Calculated properties

crystal & symmetry & method & calculated smallest valence-to-conduction band separation at the same k-point [eV] & ρ [g/cm3] & decomposition energy ΔE_d (compound minus competing phases) [meV atom⁻¹] \\
\hline
AgZn2BO4 & Pc & r2SCANh & 2.09 & 6.18 & 99 \\